First-principles data

| compound | theory | remark | energy change on adsorbing a free atom at the step's foot (negative if bound) [eV] |
|---|---|---|---|
| a single Mo adatom at a close-packed step of fcc Co(100) | r2SCAN+rVV10 | this method missed its lab check on metal adatoms; the adatom is metastable, as it's lower once it enters or rearranges the surface | -3.937 |
| a single Al adatom at an A step (with a square microfacet) of Ru(0001) | r2SCAN+rVV10 | this method missed its lab check on metal adatoms; the slab's magnetism may be an artefact | -5.610 |
| isolated Rh adatom at an Sb-alloyed B-type step edge on Rh(111) (Sb in alternate edge sites) | PBEsol | the same calculation in r2SCAN+rVV10 missed its lab check on metal adatoms; the adatom is metastable, as it's lower once it enters or rearranges the surface; the added element's arrangement is assumed | -5.776 |
| single Ir adatom at an A-type step on Ir(111) with Ag in every other edge site | PBEsol | the same calculation in r2SCAN+rVV10 missed its lab check on metal adatoms; the adatom is metastable, as it's lower once it enters or rearranges the surface; the added element's arrangement is assumed | -7.466 |